Computed values

Calculations on the gas-phase reaction [Al(SiH3)3]2 → 2 Al(SiH3)3 with a collision-limit estimate on CCSD(T)//PBE0-D3(BJ) (remark: not checked against measurements) yield an upper bound on log10(k∞/s⁻¹) at 200 °C of 8.6, an upper bound on log10(k∞/s⁻¹) at 300 °C of 10.5 and an upper bound on log10(k∞/s⁻¹) at 400 °C of 11.8. With r2SCAN+rVV10, we obtain for the etch reaction 1/2 Al2O3(s) + 3 HCl(g) + en(g) → AlCl3(en)(g) + 1.5 H2O(g) (en = ethylenediamine) of bulk Al2O3 (space group R-3c) a ΔE_rxn per atom removed (overall reaction) of -0.53 eV.